Simulation summary

With DFT (PBEsol), we obtain for an α-PbO2-type TiO2 supercell of 16 formula units with 1 Ti replaced by Bi and another 1 by Ta (lowest arrangement found, stress-free) (remark: the same calculation in r2SCAN+rVV10 missed its lab check; the rutile cell can't hold a distortion that may lower it; these methods wrongly put other TiO2 phases below rutile; the α-PbO2-type cell's phonons weren't tested) a ΔE vs. rutile of -40.3 meV per formula unit.

With r2SCAN+rVV10, we obtain for an anatase cell of 16 TiO2 units with 1 Be and 2 Sb occupying Ti positions (lowest arrangement found, stress-free) (remark: this method missed its lab check; the rutile cell is partly reconstructed; the rutile cell can't hold a distortion that may lower it; these methods wrongly put other TiO2 phases below rutile) a ΔE vs. rutile of 61.5 meV per formula unit.

With DFT (PBEsol), we obtain for anatase TiO2 with 1 Bi for Ti and 1 interstitial H in 16 formula units (lowest arrangement found, stress-free) (remark: the same calculation in r2SCAN+rVV10 missed its lab check; the rutile cell can't hold a distortion that may lower it; these methods wrongly put other TiO2 phases below rutile) a ΔE vs. rutile of -40.0 meV per formula unit.

Calculations on phosphorus- and nitrogen-doped TiO2 of the α-PbO2 type (1 P in place of titanium and 1 N in place of oxygen in 16 formula units) (lowest arrangement found, stress-free) with DFT (PBEsol) (remark: the same calculation in r2SCAN+rVV10 missed its lab check; the rutile cell is partly reconstructed; the rutile cell can't hold a distortion that may lower it; these methods wrongly put other TiO2 phases below rutile; the α-PbO2-type cell's phonons weren't tested) yield a ΔE vs. rutile of 9.6 meV per formula unit.

With r2SCAN+rVV10, we obtain for an anatase cell of 12 TiO2 units with 2 Zn and 4 Sb occupying Ti positions (lowest arrangement found, stress-free) (remark: this method missed its lab check; these methods wrongly put other TiO2 phases below rutile) a ΔE vs. rutile of 128.2 meV per formula unit.

With HSE06 on r2SCAN+rVV10 geometries, we obtain for α-PbO2-type TiO2 with 2 Ga for Ti and 1 W for Ti in 16 formula units (lowest arrangement found, stress-free) (remark: the same calculation in r2SCAN+rVV10 missed its lab check; these methods wrongly put other TiO2 phases below rutile; the α-PbO2-type cell's phonons weren't tested) a ΔE vs. rutile of 2.0 meV per formula unit.